hybrid DFT (HSE06) run on α-Al2O3, Ge replacing Al paired with Y replacing Al (GeAl–YAl), in its lowest form at each charge (remark: not checked against measurements) finished: relaxation volume in charge state +1 with the Fermi level at the valence band maximum = 14.0 Å3, relaxation volume ΔV_rel of the +1 charge state, Fermi energy at the conduction band edge = 22.2 Å3, dΔE_f/dε for (001) in-plane biaxial strain (positive in tension), q = +1, εF = 0 at the VBM = -385 meV/%, ∂E_form/∂ε for [100] uniaxial loading with free lateral relaxation, tensile strain positive, charge +1, Fermi energy at the VBM = -135 meV/%
DD-PBE0 on HSE06 geometries run on zircon-type ZrSiO4, N replacing O paired with N replacing O (NO–NO), charge +1, spin 1/2, about C1 symmetry, nucleus: Zr with 7 O at 2.10 to 2.29 Å and 1 N at 2.43 Å, 3.3 Å from the atom with the most spin (remark: a lower, rearranged state exists; the isotropic part lacks core polarization) finished: ⁹¹Zr anisotropic hyperfine coupling constant b (A∥ = a + 2b) = -5.61 MHz
DFT (r2SCAN) run on Aurivillius-phase SrBi2Ta2O9 (Cmc2_1), Ar interstitial (Ar(i)) (remark: the guest may have taken a host atom's site) finished: net atomic charge of Ar from Bader analysis, defect charge state +2 = -0.01 e
r²SCAN+rVV10 run on borosilicate glass with an atomic ratio B:Si = 4:15 (modeled as Si30B8O72), reaction Si-O + HCl → Si-Cl + H-O of one molecule with one Si-O bond, at one 1.62 Å bond picked for a low transition state, with the attacked Si bonded to 4 O, and the leaving O to 2 Si at an angle of 127° to the bond, with the molecule beside it, before it reacts (remark: the glass is a bond-switching model) finished: Bader charge on the attacked Si atom = 3.26 e, QTAIM charge of the leaving O atom = -1.63 e, Bader charge of the chlorine from the molecule = -0.36 e, Bader charge on the transferred H atom = 0.35 e
DD-RSH-CAM run on Zn2SnO4 (P4_122), Ni replacing Sn (NiSn) (remark: this method missed its lab check on levels) finished: emission linewidth at 300 K for hole capture by the -2 charge state = 0.65 eV
LAK ΔSCF on r²SCAN geometries run on amorphous indium-gallium oxide (1:5 In:Ga), O atom (neighbours Ga at 1.86 Å (which has 4 O), Ga at 1.90 Å (4 O), Ga at 1.92 Å (4 O); 3.82 Å from the defect) at an O vacancy (charge +2; the missing O was bonded to 1 In and 2 Ga; nearest metals In at 1.9 Å, Ga at 2.0 Å, Ga at 2.6 Å, Ga at 2.7 Å and In at 3.3 Å) (remark: not checked against measurements; a learned potential made the glass; includes a lasting rearrangement of the glass; without the cell's charged background, about 0.2 eV higher per unit of positive charge) finished: O 1s BE shift vs. mean O BE of the defect-free film = 0.94 eV
DFT (r2SCAN) run on amorphous indium gallium zinc oxide with an atomic ratio of In:Ga:Zn = 10:1:1, O atom (bonded to 3 In; 3.99 Å from the defect) at interstitial H (charge +1; as a hydroxyl; nearest metals In at 2.5 Å, In at 2.6 Å, In at 2.6 Å, In at 2.8 Å and In at 3.1 Å) (remark: not checked against measurements; a learned potential made the glass; includes a lasting rearrangement of the glass; without the cell's charged background, about 0.2 eV higher per unit of positive charge; with the core hole its sign may differ) finished: initial-state O 1s core-level shift (CLS) from the mean O binding energy in the defect-free film = -0.36 eV, ΔEB(O 1s, initial state) with respect to the same site in the defect-free cell = 0.15 eV
HSE06 ΔSCF on r²SCAN+rVV10 geometries run on bare anatase TiO2(101), surface Ti atom (bonded to 5 O, and to Cl of the adsorbate; 0.8 Å below the adsorbate-free surface's top heavy atom) beside reacted SiH2Cl2 (split into ClH2Si (on O and Ti) and Cl (on Ti)), coverage 0.86 per nm² (remark: its lab check passed, but had no case like this; its calibration, in a metal, may not carry over; other products may be lower; less sure for a transition metal in a compound) finished: Ti 2p3/2 core ionization energy (relative to the vacuum level of the surface with no adsorbate, calibrated using one experimental peak) = 463.54 eV
optB88-vdW//rev-vdW-DF2 run on reaction Hf(CH3O)(MeCp)* → Hf(CH3O)* + (MeCp)* on Si-terminated HfSi(210) (axes b < c < a) (remark: the same calculation in rev-vdW-DF2 missed its lab check; DFT didn't follow the whole path) finished: activation energy from the adsorbed reactant = 2.02 eV
CCSD(T)//ωB97X-D3(BJ) run on gas-phase dissociation CoCp(C2H4) → CoCp + C2H4 (remark: not checked against measurements; spin-contaminated) finished: BDE at 0 K = 1.83 eV
r²SCAN molecular dynamics run on Ru(10-10) without adsorbates, recoil ejection of Ru from the surface, kick 25° from the outward normal at a random open azimuth to the Ru atom, which has 8 Ru-Ru bonds to the surface and is outermost, 0.92 nm² cell at 0 K, one trajectory after a recoil of 11.24 eV finished: m(Ru) within the atomic spheres at t = 128.13 fs = 3.13 μB, m(Ru) within the atomic spheres at t = 162.59 fs = 3.18 μB, m(Ru) within the atomic spheres at t = 201.72 fs = 3.24 μB
HSE06 on r²SCAN+rVV10 geometries run on tetragonal P42/nmc Hf0.5Zr0.5O2 with La and P substituting 6.25% and 6.25% of the cations, respectively, stress-free, one quasi-random Hf14Zr14La2P2O64 cell (remark: the same calculation in r2SCAN+rVV10 missed its lab check; the polar phase is strongly distorted; a more distorted form of the stress-free polar phase is lower; the tetragonal cell is distorted, and is tetragonal only on average) finished: relative energy with respect to the ferroelectric Pca2_1 phase = -122.8 meV per formula unit
PBE0-D3(BJ) on r²SCAN+rVV10 geometries run on amorphous BN with sp² bonding, reaction B-N + H2S → B-SH + H-N of one molecule with one B-N bond, at one 1.51 Å bond picked as typical, with the attacked B bonded to 3 N, and the leaving N to 3 B at angles of 102° and 125° to the bond (remark: the glass is a bond-switching model; the highest of 3 saddles; a higher saddle may lie on the way) finished: calculated Γ-point band gap of the cell at the transition state = 4.24 eV
LAK on r²SCAN geometries run on amorphous gallium-zinc oxide (2:1 Ga:Zn), O atom (bonded to 3 Ga; 2.94 Å from the defect) at an O vacancy with one H 4.1 Å away (charge -1; as H on metal; the missing O was bonded to 2 Ga and 1 Zn; the metals nearest to the vacant site are Zn at 1.3 Å, Ga at 1.4 Å, Ga at 2.5 Å, Ga at 3.3 Å and Ga at 3.7 Å) (remark: such values missed their lab check; a learned potential made the glass; metals trap two of the electrons; includes a lasting rearrangement of the glass) finished: NQCC C_Q for ¹⁷O = 5.08 MHz
TASK on r²SCAN geometries run on F-43m GaAs containing 3.4×10²⁰ cm⁻³ of Pb_Ga defects (1.56% of Ga sites), periodic array of neutral dopants, at the undoped r2SCAN lattice, no spin-orbit coupling (remark: not checked against measurements) finished: calculated majority-spin in-gap impurity band centroid above the valence band edge = 1.33 eV, calculated in-gap impurity band minimum above the VBM (majority spin) = 0.97 eV, calculated in-gap impurity band (IB) upper edge for majority spin (VBM = 0) = 1.42 eV, electron occupancy of the in-gap impurity band in the majority-spin channel = 93 %, degree of localisation on Pb of the majority-spin impurity band in the gap = 27 %, weight on the first coordination shell of Pb of the majority-spin impurity band (IB) within the bandgap = 47 %
RPBE//rev-vdW-DF2 run on the reaction cyclo[C(CH2CH3)(SiH2)CHCHCHCH]* → (EtCp)* + SiH2* on Co/Si-terminated CoSi2(110) (remark: not checked against measurements) finished: surface reaction energy ΔE, each adsorbate in its own cell = -0.07 eV
harmonic transition-state theory on RPBE//rev-vdW-DF2 run on the reaction Cu(P(CH3)3)(Cp)* → Cu(P(CH3)3)* + (Cp)* on Al-terminated θ-CuAl2(001) precovered with 3.3 (Cp) per nm², 1.83 nm² cell (remark: the barrier may be far too high, as the path may not begin at the reactant's lowest pose; the surface itself rearranges; the layer rearranges into a higher form than its reference, and a lower one may exist; the search may have missed a lower arrangement of the layer; any barrier to entering the layer is left out; may be too fast, as any rise to the separated fragments isn't counted) finished: log10 of the reactive uptake coefficient at 300 °C, excluding site blocking by the layer = -27.7
hybrid DFT (HSE06) run on C (Fd-3m), Ga on C's site, charge 0, spin 1/2, about C3v symmetry, nucleus: C with 4 C at 1.53 to 1.55 Å, 2.34 Å from the atom with the most spin, mean of 3 alike finished: carbon-13 contact hyperfine coupling = 20.7 MHz, ¹³C anisotropic hyperfine parameter b (A∥ = a + 2b) = 6.02 MHz, Voronoi spin population of the atom = 0.042 electrons, net s-electron spin within the atom's projector augmented-wave sphere = 0.004 electrons, p-orbital spin population in the atom's PAW sphere = 0.030 electrons
r²SCAN+rVV10 run on β-Si3N4(0001) surface with 6.0 NH2/nm² and 6.0 NH/nm², reaction N-SiH2(NHtBu)* + NH2 → N-SiH(NHtBu)* + NH3 (hydrogen abstraction by a radical; following N-H* + SiH2(NHtBu)2 → N-SiH2(NHtBu)* + tBuNH2; the grafted Si is bonded to one NH of the surface), 1.50 nm² cell (remark: not checked against measurements) finished: energy of the separated products relative to the separated reactants = -0.78 eV, energy of reaction ΔEr at the most favourable site studied (reactants and products both separated) = -0.85 eV, reaction energy ΔE from non-interacting reactants to adsorbed products, desorption not included = -1.09 eV, energy of desorption of the volatile reaction product = 0.31 eV
PBEsol on HSE06 geometries run on zinc-blende GaAs (F-43m), B on Ga's site next to Ga on As's site, charge +1, spin 1/2, about Cs symmetry, nucleus: Ga with 4 As at 2.45 to 2.47 Å, 6.24 Å from the atom with the most spin, mean of 2 alike (remark: probably depends on the cell's size) finished: Voronoi spin population of the atom = 0.017 electrons
DFT (r2SCAN) run on amorphous In-Ga-Zn oxide (In:Ga:Zn = 3:2:1), Zn atom (bonded to 4 O; 3.68 Å from the defect) at an O vacancy with one H 6.8 Å away (charge +1; as H on metal; the missing O was bonded to 2 In, 1 Ga and 1 Zn; the metals nearest to the vacant site are Zn at 1.9 Å, In at 1.9 Å, Ga at 2.3 Å, In at 2.5 Å and In at 3.4 Å) (remark: not checked against measurements; a learned potential made the glass; includes a lasting rearrangement of the glass; without the cell's charged background, about 0.2 eV higher per unit of positive charge; with the core hole its sign may differ) finished: initial-state Zn 1s core-level shift (CLS) from the mean Zn binding energy in the defect-free film = 0.18 eV, ΔEB(Zn 1s, initial state) with respect to the same site in the defect-free cell = 0.43 eV
r²SCAN on r²SCAN+rVV10 geometries run on (001) facet of monoclinic-phase HfO2, fluorinated to 7.6 bridging F per nm², intact adsorbed SiF4, coverage 0.95 per nm² (remark: one of several forms of this termination; the surface is metastable, as it has a lower form; at best metastable, as a reacted form is lower) finished: ΔE_vac relative to the adsorbate-free surface = 0.60 eV
LAK on r²SCAN geometries run on InN:Te (P6₃mc) with [Te] = 8.9×10²⁰ cm⁻³ (2.78% of N sites), periodic array of neutral dopants, at the undoped r2SCAN lattice, no spin-orbit coupling (remark: not checked against measurements) finished: impurity potential seen by electrons 1.44 eV from EC at a crystal momentum transfer of 0.55 Å⁻¹ (rms matrix element × V_cell) = 52 eV Å³
r²SCAN+rVV10 run on BPSG dielectric containing three boron and two phosphorus atoms per 14 silicon atoms (represented by Si28B6P4O75), reaction B-O + H2S → B-SH + H-O of one molecule with one B-O bond, at one 1.38 Å bond picked as typical, with the attacked B bonded to 3 O, and the leaving O to 1 B and 1 P at an angle of 142° to the bond, with the molecule beside it, before it reacts (remark: the glass is a bond-switching model) finished: Bader charge on the attacked B atom = 2.43 e, QTAIM charge of the leaving O atom = -1.59 e, Bader charge of the sulfur from the molecule = 0.09 e, Bader charge on the transferred H atom = -0.03 e
DFT (r2SCAN) run on m-ZrO2, N replacing O paired with Y replacing Zr (NO–YZr), charge +4, at a 3-fold site of O, C1 symmetry, atom: the defect's N, with 2 O, 2 Zr and 1 Y as neighbours (remark: the structure may be metastable in r2SCAN) finished: Einstein wavenumber ν̃_E in the stiffest direction with the remaining atoms held fixed = 1057 cm^-1, ν̃_E (intermediate-stiffness axis, all other atoms fixed) = 991 cm^-1, lowest vibrational wavenumber from the single-atom partial Hessian (all other atoms frozen) = 447 cm^-1
DFT (r2SCAN) run on low quartz (SiO2), Zr replacing Si paired with the K interstitial (Zr(Si)–K(i)), charge +1, atom: K with 8 O at 2.43 to 2.96 Å and 5 Si at 2.99 to 3.13 Å, part of the defect finished: ground-state Bader charge of K = 0.83 e
hybrid DFT (HSE06) run on tetragonal (P42/nmc) Hf0.5Zr0.5O2 with Y on 3.12% of the cation sites and F on 1.56% of the anion sites, stress-free, one quasi-random Zr16Hf15YO63F cell (remark: the same calculation in r2SCAN+rVV10 missed its lab check; functionals disagree widely) finished: average low-frequency dielectric constant at constant strain = 71.7, lowest principal low-frequency permittivity at constant strain, electronic plus ionic = 18.3, intermediate principal static κ at fixed strain = 90.9, highest principal static k value at fixed strain = 105.9
ωB97X-D3(BJ) run on post-reaction complex for the gas-phase ligand metathesis GaF3 + SiCl4 → GaClF2 + SiCl3F, singlet finished: Ga–F separation for the bond that undergoes scission in the reaction = 2.17 Å, Mayer bond order of the Ga–F bond broken in the reaction = 0.21, Si–Cl separation for the bond that undergoes scission in the reaction = 4.83 Å, Mayer bond order of the Si–Cl bond broken in the reaction = 0.00, gallium–chlorine distance for the bond that the reaction forms = 2.10 Å, Ga-Cl MBO (bond formed on reaction) = 1.18
DFT (r2SCAN) run on Re (P6_3/mmc), O interstitial (O(i)), under 1 bar each of H2O and H2, if no compound forms (remark: this method missed its lab check on heats of solution) finished: log₁₀ solubility of O (O/host atomic ratio) at 100 °C = -34.0, log₁₀ solubility of O (O/host atomic ratio) at 400 °C = -19.8, log₁₀ solubility of O (O/host atomic ratio) at 800 °C = -13.2
PBEsol (partly with r²SCAN force constants) + T-matrix and Boltzmann transport run on 4H-SiC, H replacing C (HC), 4H polytype, quasi-cubic (k) C site, charge -1, H relaxed off the site, no free-carrier scattering, 1e20 defects/cm³, averaged over directions (remark: the same calculation in r2SCAN missed its lab check on dopants that give free carriers; the defect's scattering is probably a little low; from a small supercell, whose images affect the defect strongly; rough, as a distortion around the defect is nearly unstable) finished: reduction in lattice thermal conductivity at 300 K = 76 %, defect contribution to the thermal resistivity at 300 K = 7.6 m K/kW
rev-vdW-DF2 run on reaction Ni(Me-amd)2* → Ni(CH3NC(CH3)NCH2)(Me-amd)* + H* on Al-terminated Ni2Al3(10-11), Me-amd: N,N'-dimethylacetamidinate (remark: this method puts whole depositions too far uphill) finished: surface reaction energy ΔE, each adsorbate in its own cell = -0.66 eV
r²SCAN+rVV10 run on 2H-WSe2 (P63/mmc) with 6.25% of the Se atoms replaced by F (2.0×10²¹ cm⁻³), bulk layered crystal, periodic array of neutral dopants, at the undoped r2SCAN+rVV10 lattice, site symmetry m (remark: not checked against measurements; another form is close in energy, and other methods may prefer it) finished: direction-averaged linear strain of the lattice at zero stress = -0.354 %, eigenstrain along the c axis = -0.166 %, stress-free strain perpendicular to c = -0.449 %, lattice strain Δa/a0 normalised by the number of dopant atoms per unit volume = -1.76 Å3, calculated ΔEg from dopant-induced strain only = -0.004 eV